Task: estimate the r2SCAN+rVV10 result for NiTiTe₄ (P2₁/m, no. 11) (remark: the magnetic order is undecided).
Answer: magnetic moment per atom 0.00 μ_B/atom

Task: estimate the r2SCAN+rVV10 result for the (11-1) surface of KFeSe2 (C2/c) (remark: may be polar).
Answer: γ_surf 0.43 J/m2